Calculated properties

Within MEAM (force field), Co9Cu5 [Amm2] is found to have a lowest zone-center optical phonon frequency (negative if imaginary) of 101.2 1/cm.
GeP₂O₆F₂ [P3̄] was studied in SevenNet-0+D3(BJ) (machine-learned potential), where its bulk modulus equals 20 GPa.
Within HISS, CH₃N₃O₂Se [P1̄] (remark: doubtful) is found to have an electron effective mass m* of 3.46 mₑ.
Within LDA+SOC, He [Im-3m] is found to have an electron effective mass m* of 1.25 mₑ.